DFT results

r2SCAN run on SnGa4S7 (space group Pc) finished: energy above the ground-state hull = 0.0 meV per atom, cohesive energy per atom = 3.72 eV/atom, crystallographic density Dx = 3.67 g/cm3, formation energy E_f calculated with spin–orbit coupling (SOC) = -0.775 eV/atom [observed: density 3.757 g/cm³ (monoclinic, calculated from X-ray cell)]